Calculated properties

## Pb4SnSe5 (I4/mmm)
PBEsol results
c44: 17.17 GPa
polycrystalline Poisson's ratio ν (Hill average): 0.263
longitudinal sound speed in the polycrystalline material: 3.435 km/s
transverse wave speed c_T in a polycrystalline solid: 1.947 km/s
Debye temperature from elastic constants: 212.3 K

## SnSb2S2Te2 (R3m)
optB88-vdW results
c44: 20.41 GPa
polycrystalline Poisson's ratio ν (Hill average): 0.266

## NaLiTa2O6 (R3)
PBEsol results
c44: 78.75 GPa
polycrystalline Poisson's ratio ν (Hill average): 0.227
longitudinal sound speed in the polycrystalline material: 5.690 km/s
transverse wave speed c_T in a polycrystalline solid: 3.383 km/s
Debye temperature from elastic constants: 496.7 K

## MnFe2Co (P4mm)
MEAM (force field) results
c44: 112.4 GPa
polycrystalline Poisson's ratio ν (Hill average): 0.338
longitudinal sound speed in the polycrystalline material: 5.723 km/s
transverse wave speed c_T in a polycrystalline solid: 2.829 km/s
Debye temperature from elastic constants: 417.3 K